Computed values

compound & system & functional & remark & isotropic ¹⁴N hfcc [MHz] & nitrogen-14 anisotropic hyperfine parameter (A∥ − a)/2 [MHz] \\
\hline
β-Si$_3$N$_4$ & N$_{i}$, charge +2, spin 1/2, about Cs symmetry, nucleus: N with 3 Si at 1.67 to 1.73 Å, 3.67 Å from the atom with the most spin & r2SCAN on HSE06 geometries & in a test radical the isotropic part was over 25% off the all-electron value & 4.52 & 1.48 \\